Computed values

Q: What does hybrid DFT (HSE06) give for monoclinic C₆H₁₆F₄N₂Si (P2₁)?
A: The theoretical E_gap is 8.25 eV.

Task: estimate the hybrid DFT (HSE06) result for cubic Ba₃P₂ (Ia3̄).
Answer: theoretical E_gap 1.64 eV

Task: estimate the hybrid DFT (HSE06) result for CeOBr2 (P63/mmc).
Answer: theoretical E_gap 1.97 eV

Q: What does hybrid DFT (HSE06) give for rhombohedral Pb₂Pd₃Na₂ (R3̄m)?
A: The theoretical E_gap is 0.00 eV.